Cl6CsHgSb (P312) / DFT-HSE06 / calculated band gap: 3.48 eV
HfPd2Zn2 (C2/c) / DFT-r2SCAN / plasma frequency: 3.15 eV / rms Fermi velocity: 4.11 ×10⁵ m/s / resistivity times mean free path: 22.0 ×10⁻¹⁶ Ω m² / lowest plasma frequency: 2.81 eV / highest plasma frequency: 3.36 eV / resistivity times mean free path along best axis: 19.6 ×10⁻¹⁶ Ω m²